DFT results

Compound, Space group, System, Theory, Result
Sr2Au3Ge, R-3m, "+1.5% biaxial strain in the (0001) plane, other dimensions held", DFT-r2SCAN, mean nearest-neighbour (NN) spacing 3.017 Å; shortest Au–X distance (X in the first shell) 2.868 Å; largest Au–ligand distance in the first coordination shell 3.449 Å
Ca2AgSb, No. 225, -, DFT-PBEsol, formation enthalpy -0.69 eV/atom
BeCuP, No. 186, -, SevenNet-l3i5 (machine-learned potential), lowest zone-center optical phonon frequency (negative if imaginary) 20.61 cm-1
TaMo5, P2/m, +2% uniaxial strain along [100], WC, "density of states within about 0.2 eV of the Fermi energy 0.513 states/eV per atom; total energy per atom referenced to zero strain 5.594 meV atom⁻¹; uniaxial stress (+ tensile, − compressive) 5.529 GPa"
InMnGaF6, No. 149, "biaxially strained by +3% in the (0001) plane, cell otherwise fixed", mTASK, net magnetic moment μ 0.56 μB per atom
Ag3TeF, No. 146, -, DFT-PBEsol, CBM effective mass 0.83 m_e
Sr3Ag2Mg2P4, No. 164, (10-10) in-plane biaxial strain of -1%, DFT-r2SCAN, V/N 23.0 Å³ per atom
BaMg4La, No. 216, -, DFT-HSE06, calculated band gap 0.00 eV